Calculated properties

* hydroxylated (101) face of α-cristobalite SiO2 with 4.9 OH nm⁻² present as single silanols, band of the rock of CH3 bonded to Si (the highest in wavenumber of 3 such; 3 modes per cell) at the reacting site before the step O-SiMe3* + ZnEt2 → O-ZnEt* + SiMe3Et (earlier: SiMe3(NMe2) binds at O-H and loses NMe2 as HNMe2), 1.6 nm² cell: r2SCAN+rVV10 (remark: not checked against measurements) out-of-plane IR intensity per cell 33 km/mol